Ti5Be2B4 (Cmmm)
functional: DFT (r2SCAN)
density: 4.18 g/cm³
cohesive energy: 5.68 eV/atom
states at Fermi level: 0.448 per eV per atom

BaNd2MgO5 (Immm)
functional: DFT (r2SCAN)
density: 6.55 g/cm³
energy above competing phases: 1 meV/atom

KSrMn2Sb4 (P4mm)
functional: DFT-PBE
density: 5.07 g/cm³
energy above competing phases: 35 meV/atom
cohesive energy: 2.97 eV/atom
states at Fermi level: 0.29 per eV per atom

Bi2Br3F3 (P1), no spin
functional: DFT-PBE
density: 5.63 g/cm³
cohesive energy: 3.13 eV/atom